First-principles data

HfTiBS [R3m, no. 160] / GGA-PBEsol / electrical resistivity at 300 K 33.0 μΩ-cm
TiTe [I41md, no. 109] / r²SCAN / calculated energy gap 0.00 eV
Sr2CdO3 [P-3m1] / LAK / average volume per atom 16.2 Å³ per atom
ordered K0.5Rb1.5ZnSe2 [Cm, no. 8] / GGA-PBEsol / Voigt–Reuss–Hill shear modulus 9.83 GPa / VRH-averaged elastic modulus E 25.68 GPa / max. Γ phonon freq. (computed cell) 220.6 1/cm / enthalpy of mixing ΔH_mix from the Ibam end members K2ZnSe2 and Rb2ZnSe2 2.263 meV/atom / Poisson's ratio (Voigt–Reuss–Hill average) 0.306 / longitudinal acoustic velocity (polycrystalline average) 2.964 km/s
CsGeSbI6 [P312, no. 149] / SevenNet-0 (machine-learned potential) / single-crystal elastic constant C44 3.35 GPa / Poisson's ratio (Voigt–Reuss–Hill average) 0.315 / longitudinal acoustic velocity (polycrystalline average) 1.696 km/s / v_t (polycrystal) 0.881 km/s / elastic Debye temperature θ_D 78.34 K
Sc5Co4Ni [P4/mmm, no. 123] / GGA-PBEsol (remark: without LO-TO splitting) / ω_max(Γ) 311 1/cm
Pb5C3Ge2 [I-4m2, no. 119] / PET-OMat-S (machine-learned potential) / lowest q = 0 optical phonon frequency ν_opt (minus sign if imaginary) 34.77 1/cm
Cs5F4Cl [C2/m, no. 12], +1.12% shear strain between [100] and [010] / LDA / calculated energy gap 5.37 eV